Computed values

When cleavage along the (101) plane of Ga$_2$O$_3$ [C2/m] (prototype: β-Ga2O3, cell: b < c < a, beta = 104°, cut: corrugated, interlock: 1.27 Å, termination: Ga/Ga) is calculated with r2SCAN meta-GGA, the longitudinal elastic stiffness along the plane's normal is 344 GPa.